Crystal	Space group	Theory	Mean bond length at the In site for 10-fold coordination [Å]	Mean bond length at the Al site for 10-fold coordination [Å]
Sr₂Mg₂Ag₄AlIn₃	Cm, #8	r²SCAN	3.126	3.046